First-principles data

Within rVV10, NbTeSe [#164] (remark: without LO-TO splitting) is found to have a maximum zone-center phonon frequency (no LO-TO splitting) of 277 cm^-1. Within r²SCAN, Hf5P4 [#87] is found to have a density of 8.983 g cm⁻³, a mean NN distance of 2.569 Å, an a-axis length of 10.26 Å, a lattice constant c of 3.573 Å and an average nearest-neighbor distance at the 6-coordinate P site of 2.638 Å.